Fe2Pd(P2O7)2 (P21/c); r2SCAN+U and HSE06; frequency of the most intense IR-active phonon 1134 1/cm; integrated intensity of the strongest infrared absorption band 3789 km/mol; total IR intensity 21516 km/mol; frequency of the highest polar LO mode 1311 1/cm
monoclinic magnesium niobium fluoride (MgNbF6) (#12); r2SCAN and HSE06; frequency of the most intense IR-active phonon 554 1/cm; integrated intensity of the strongest infrared absorption band 691 km/mol; total IR intensity 2929 km/mol; frequency of the highest polar LO mode 696 1/cm
Tl6SI4 (P4/mnc); r2SCAN+rVV10 and r2SCAN; frequency of the most intense IR-active phonon 160 1/cm; integrated intensity of the strongest infrared absorption band 544 km/mol; total IR intensity 1935 km/mol; frequency of the highest polar LO mode 203 1/cm
tetragonal copper gallium aluminum sulfide (Cu2GaAlS4) (#82); r²SCAN; frequency of the most intense IR-active phonon 433 1/cm; integrated intensity of the strongest infrared absorption band 799 km/mol; total IR intensity 2272 km/mol; frequency of the highest polar LO mode 469 1/cm
lithiotantite (LiTa3O8); r²SCAN; frequency of the most intense IR-active phonon 240 1/cm; integrated intensity of the strongest infrared absorption band 2046 km/mol; total IR intensity 17401 km/mol; frequency of the highest polar LO mode 927 1/cm
trigonal Ac2O3 (actinium(III) oxide) (#164); r²SCAN; frequency of the most intense IR-active phonon 174 1/cm; integrated intensity of the strongest infrared absorption band 1868 km/mol; total IR intensity 4298 km/mol; frequency of the highest polar LO mode 520 1/cm
triclinic SrNi2(PO4)2 (#2); r2SCAN+U and HSE06; frequency of the most intense IR-active phonon 1042 1/cm; integrated intensity of the strongest infrared absorption band 993 km/mol; total IR intensity 7960 km/mol; frequency of the highest polar LO mode 1169 1/cm
cubic rubidium sodium rhodium fluoride (Rb2NaRhF6) (#225); r²SCAN; frequency of the most intense IR-active phonon 513 1/cm; integrated intensity of the strongest infrared absorption band 1089 km/mol; total IR intensity 1615 km/mol; frequency of the highest polar LO mode 566 1/cm
Tl4HgI6 (P4/mnc); r2SCAN+rVV10 and r2SCAN; frequency of the most intense IR-active phonon 43 1/cm; integrated intensity of the strongest infrared absorption band 268 km/mol; total IR intensity 866 km/mol; frequency of the highest polar LO mode 177 1/cm
rhombohedral yttrium indium selenide (YInSe3) (#160); r2SCAN+rVV10 and r2SCAN; frequency of the most intense IR-active phonon 176 1/cm; integrated intensity of the strongest infrared absorption band 625 km/mol; total IR intensity 1126 km/mol; frequency of the highest polar LO mode 266 1/cm
monoclinic thallium tin sulfide (Tl2Sn2S3) (#15); r2SCAN+rVV10 and r2SCAN; frequency of the most intense IR-active phonon 28 1/cm; integrated intensity of the strongest infrared absorption band 598 km/mol; total IR intensity 3924 km/mol; frequency of the highest polar LO mode 300 1/cm
rhombohedral bismuth rhodium fluoride (BiRhF6) (#148); r²SCAN; frequency of the most intense IR-active phonon 457 1/cm; integrated intensity of the strongest infrared absorption band 1337 km/mol; total IR intensity 3332 km/mol; frequency of the highest polar LO mode 581 1/cm
alpha-thorium orthosilicate; r²SCAN; frequency of the most intense IR-active phonon 829 1/cm; integrated intensity of the strongest infrared absorption band 2497 km/mol; total IR intensity 5990 km/mol; frequency of the highest polar LO mode 1038 1/cm
monoclinic Ag2SiTe3 (#9); r2SCAN+rVV10 and r2SCAN; frequency of the most intense IR-active phonon 263 1/cm; integrated intensity of the strongest infrared absorption band 276 km/mol; total IR intensity 937 km/mol; frequency of the highest polar LO mode 382 1/cm
triclinic Cs2GeP4O13 (#2); r²SCAN; frequency of the most intense IR-active phonon 908 1/cm; integrated intensity of the strongest infrared absorption band 1909 km/mol; total IR intensity 12842 km/mol; frequency of the highest polar LO mode 1327 1/cm
double perovskite Sr2GdSbO6; r2SCAN and HSE06; frequency of the most intense IR-active phonon 352 1/cm; integrated intensity of the strongest infrared absorption band 990 km/mol; total IR intensity 7879 km/mol; frequency of the highest polar LO mode 708 1/cm